Computed values

Na4SnSe4 (No. 114); r2SCAN; energy of formation: -1.10 eV per atom
Ti2Co7 (No. 69), (130) facet; r2SCAN; work function: 4.21 eV
HgZn3Te4 (Pmn21), interstitial Au; the study of a defect in DD-RSH-CAM (with r²SCAN+rVV10's lattice and size correction); defect's donor level by DD-RSH-CAM, below the conduction-band bottom: 0.42 eV; defect's acceptor level by DD-RSH-CAM, above the valence-band top: 1.74 eV; defect's deepest level by DD-RSH-CAM, from the nearer band edge: 0.42 eV
K16Na16TiO3(TeO3)15 (No. 143); r2SCAN; volume: 17.6 Å³ per atom
U2V2O11 (uranyl divanadate) (No. 14), (010) facet; r2SCAN; surface energy: 0.44 J/m²
ScTi2Al5 (No. 139); revTPSS; density: 3.46 g/cm³; states at Fermi level: 0.56 per eV per atom
Hf2ReGa (No. 123); r2SCAN; energy of formation: -0.52 eV per atom
YSc15Ta16O64 (C2); r2SCAN; density: 6.91 g/cm³; energy above competing phases: 4 meV/atom; cohesive energy: 7.37 eV/atom
Ta3Sn (No. 225); r2SCAN; energy of formation: 0.15 eV per atom
BaMg8Hg15Cd8S32 (No. 82), (114) facet; r2SCAN (remark: perhaps lowered by a distortion); surface energy: 0.44 J/m²
6H-silicon carbide (No. 186), Fe on the Si site (FeSi); the study of a defect (r²SCAN, against HSE06's band edges); defect's formation energy in mid-gap, under the growth that favours it: 3.28 eV
La3MgN (No. 221); r2SCAN; bulk modulus: 58 GPa